DFT results

Crystal, Symmetry, System, Functional, Remark, Result
Al4SrO7, C2/c, "calcium substituting for strontium, 1-in-4 replacement", HSE, -, substitution energy 0.15 eV
Hg4MgSTe4 (010), Imm2, thickness t = 9.1 Å, GGA-PBEsol, -, computed band-gap energy 0.74 eV
Pb7S6Te, R-3m, "arsenic substituting for tellurium, 1-in-4 replacement", HSE, -, computed width of the largest electronic gap close to EF 0.595 eV; computed ε(lowest unoccupied) − ε(highest occupied) 0.000 eV
YScIr, P-62m, -, HSE, doubtful: it includes the strain energy of another functional's geometry, heat of formation -0.85 eV atom⁻¹
Al2Cu2PtIrZr2, P-4m2, -, r2SCAN+rVV10, -, density of states within about 0.4 eV of the Fermi energy 0.464 states/eV per atom
SrAg2S2, I41/amd, "neutral Ag vacancy, 30-atom cell, from the pure elements", r2SCAN+D3(BJ), -, defect formation energy 1.22 eV
Pd4Co2Fe2As3P, Fmm2, -, r²SCAN, -, "density of states within about 0.4 eV of the Fermi energy 0.745 states/eV per atom; polycrystalline shear modulus in the Voigt-Reuss-Hill approximation 47.84 GPa; E_Hill 131.3 GPa; formation energy referenced to the P-4m2 phases of FeCoPd2P2 and FeCoPd2As2 32.37 meV atom⁻¹; isotropic Poisson ratio (VRH) 0.373; speed of sound (longitudinal, polycrystalline) 5.025 km/s"
ZnRhTi, P-3m1, -, r²SCAN, -, cell volume per atom 14.4 Å³ per atom